PBEsol + Landauer transport run on C at the Σ3 (110) twist grain boundary in bcc W, interstitial, 2.35 solute atoms per nm² (remark: the same calculation in r2SCAN missed its lab check on pure metals' clean boundaries; the functionals differ widely on the added resistance; may not be converged) finished: RA_doped − RA_clean = -0.060 fΩ m², area-normalized resistance = 1.29 fΩ m², average electron reflection coefficient = 53.4 %, area-normalised Landauer conductance, G/A = 0.4131 ×10¹⁵ S/m²
LDA + Landauer transport run on Ni at the Σ7 (321)[-111] symmetric tilt grain boundary in fcc Rh, substituting for Rh, 3.7 solute atoms per nm² (remark: the same calculation in r2SCAN missed its lab check on pure metals' clean boundaries; what a magnetic solute adds depends strongly on the functional; the functionals differ on the solute's moment; may not be converged; its magnetic state is unsure) finished: RA_doped − RA_clean = -0.049 fΩ m², area-normalized resistance = 0.457 fΩ m², average electron reflection coefficient = 51.2 %, area-normalised Landauer conductance, G/A = 1.122 ×10¹⁵ S/m²
PBEsol with spin–orbit coupling + Landauer transport run on C_i at the fcc Ir asymmetric Σ75 (3 -4 0)/(2 -11 10) GB (52.2° misorientation), site ranked 82 of 160 from the most stable by a learned potential, 0.9 solute atoms per nm² (remark: the same calculation in r2SCAN missed its lab check on pure metals' clean boundaries) finished: RA_doped − RA_clean = 0.021 fΩ m², area-normalized resistance = 0.633 fΩ m², average electron reflection coefficient, incident from the (3 -4 0) grain = 55.3 %, average electron reflection coefficient, incident from the (2 -11 10) grain = 54.8 %, area-normalised Landauer conductance, G/A = 0.8699 ×10¹⁵ S/m²
LAK + Landauer transport run on Ni substituting for Al at the (211) twin boundary in θ-CuAl2, 1.36 solute atoms per nm² (remark: the same calculation in r2SCAN missed its lab check on pure metals' clean boundaries; may include another fault beside the boundary; may not be converged) finished: RA_doped − RA_clean = 0.044 fΩ m², area-normalized resistance = 0.992 fΩ m², average electron reflection coefficient = 48.0 %, area-normalised Landauer conductance, G/A = 0.4845 ×10¹⁵ S/m²
PBEsol + Landauer transport run on substitutional Mo on Al sites at the Σ3 (111)[1-10] STGB in CsCl-structured NiAl, 7.04 solute atoms per nm² (remark: the same calculation in r2SCAN missed its lab check on pure metals' clean boundaries; may not be converged) finished: RA_doped − RA_clean = 0.783 fΩ m², area-normalized resistance = 1.46 fΩ m², average electron reflection coefficient = 61.3 %, area-normalised Landauer conductance, G/A = 0.4190 ×10¹⁵ S/m²
LAK + Landauer transport run on Zn at the Σ9 (114)[1-10] symmetric tilt grain boundary in fcc Cu, substituting for Cu, 3.69 solute atoms per nm² (remark: the same calculation in r2SCAN missed its lab check on pure metals' clean boundaries; a lower structure may exist; may not be converged) finished: RA_doped − RA_clean = 0.017 fΩ m², area-normalized resistance = 0.139 fΩ m², average electron reflection coefficient = 13.6 %, area-normalised Landauer conductance, G/A = 0.9767 ×10¹⁵ S/m²